TMS-capped α-cristobalite SiO2(101) (2.4 OTMS/nm², 2.4 OH/nm²), etch step (*O)Si(CH3)3 + SF4(g) → (*O)SiF(CH3)2 + CH3(SF3)(g) (SF4 replacing CH3), lateral cell area of 1.63 nm² by HSE06-D3(BJ)//r2SCAN+rVV10 (remark: not checked against measurements) -> reactant adsorption energy before reaction (negative means binding) -0.26 eV, reaction energy ΔE = E(separated products) − E(separated reactants) -1.89 eV, most favorable ΔEr among the sites examined, with reactants and products both at infinite separation -2.14 eV, ΔE_rxn (separated reactants → adsorbed products, before desorption) -2.48 eV
Cl-covered Si(110), reaction SiH3(g) + Cl* → SiH3Cl(g) (abstraction by a radical) at a surface Si atom, 1.25 nm² slab cell by rev-vdW-DF2//r2SCAN+rVV10 (remark: not checked against measurements; includes the strain of a crowded layer) -> reactant adsorption energy (negative if bound) -0.18 eV, net reaction energy including product desorption, from separated reactants to separated products -1.09 eV, ΔE_rxn from the separated reactants to the adsorbed products, prior to desorption -1.38 eV, desorption energy of the gaseous product 0.29 eV